First-principles data

bare Ru(0001) surface, surface Ru atom (bonded to 9 Ru, and to N and Ti of the adsorbate; 0.1 Å above the adsorbate-free surface's top heavy atom; one of 2 alike) beside the adsorbed product of the step Ti(NMe2)4 → Ti(NMe2)3* + NMe2*, coverage 0.99 per nm²; RPBE ΔSCF on r²SCAN+rVV10 geometries (remark: its lab check passed, but had no case like this; the product may have lower forms); Ru 3d5/2 binding energy (referenced to the Fermi level, calibrated to one measured line): 279.84 eV; ruthenium 3d5/2 core-electron binding energy shift (ΔCEBE) from the same level in the substrate: -0.16 eV
titanium disilicide (space group Cmcm, No. 63), suspended (001)-oriented film, 0.53 nm in thickness,, 3 atomic layers; DFT-r2SCAN (remark: this method missed its lab check on elements' work functions); workfunction ϕ: 4.49 eV
fluorinated α-Al2O3(0001), with 15.3 F per nm², ligand transfer F* + HI → I* + HF, which hands I to a top Al atom (originally bonded to 3 O and 3 F), 1.37 nm² cell; transition-state theory on HSE06-D3(BJ)//r²SCAN+rVV10 (remark: r2SCAN+rVV10 missed its lab check on barriers; a lower path may exist); base-10 logarithm of the forward rate per unoccupied site in s⁻¹, from the gas at 1 Torr, 150 °C: -37.6; base-10 logarithm of the forward rate per unoccupied site in s⁻¹, from the gas at 1 Torr, 250 °C: -29.8; base-10 logarithm of the forward rate per unoccupied site in s⁻¹, from the gas at 1 Torr, 350 °C: -24.5; log10 of the first-order rate constant in s⁻¹ for reaction of the adsorbed reactant at 150 °C: -30.7; log10 of the first-order rate constant in s⁻¹ for reaction of the adsorbed reactant at 250 °C: -22.5; log10 of the first-order rate constant in s⁻¹ for reaction of the adsorbed reactant at 350 °C: -16.9
IGZO (space group P2/m, No. 10), W incorporated on the In sublattice paired with an interstitial F atom (W<sub>In</sub>–F<sub>i</sub>), with its cations ordered, in its lowest form at each charge; DFT-r2SCAN (remark: the supercell may bias an open shell's anisotropy; not checked against measurements); gradient of formation energy against tensile biaxial strain, (001) plane, charge +1, p-type limit (E<sub>F</sub> at VBM): 12 meV/%; strain derivative of the defect formation energy under uniaxial tension along [100], charge state +1, Fermi level at the VBM: -8 meV/%
amorphous SiO2 with 4.1 Si-CH3 per nm², etch step (*O)2Si(CH3)2 + HF(g) → (*O)SiF(CH3)2 + *OH (HF breaking the Si-O back bond), at the Si that starts bonded to O at 1.64, O at 1.65, C at 1.84 and C at 1.85 Å, whose 1.65 Å bond breaks, 1.45 nm² cell; r²SCAN+rVV10 (remark: may include the release of crowding strain; one patch of a glass that a learned potential made; one site of one small amorphous model); length of the new silicon–fluorine bond in the reaction product: 1.63 angstrom; length of the new oxygen–hydrogen bond in the reaction product: 0.97 angstrom
sublimation 1/2 Cd2(S2CNEt2)4(s) → CdC10H20N2S4(g), molecular crystal, space group P21/c, 2 formula units per primitive cell; r²SCAN+rVV10//rev-vdW-DF2 (remark: the same calculation in rev-vdW-DF2 missed its lab check on differences between like compounds); electronic sublimation energy (no vibrational corrections): 174.8 kJ/mol; ΔH<sub>subl</sub> at T = 298 K: 171.3 kJ/mol
gas-phase negative ion formation via e⁻ + NbOBr<sub>3</sub> → NbBr<sub>3</sub> + O⁻; B2GP-PLYP-D3(BJ)//ωB97X-D3(BJ) (remark: not checked against measurements); thermochemical threshold at 0 K: 6.41 eV
3C-silicon carbide, C self-interstitial (C<sub>i</sub>), 3C polytype, charge +1, spin 1/2, about D2 symmetry, nucleus: Si with 4 C at 1.88 to 1.90 Å, 3.49 Å from the atom with the most spin, mean of 4 alike; DD-PBE0 on HSE06 geometries (remark: the isotropic part lacks core polarization); isotropic ²⁹Si hyperfine parameter A<sub>iso</sub>: -2.44 MHz; ²⁹Si anisotropic HFCC A<sub>aniso</sub> (A∥ = A<sub>iso</sub> + 2A_aniso): -0.34 MHz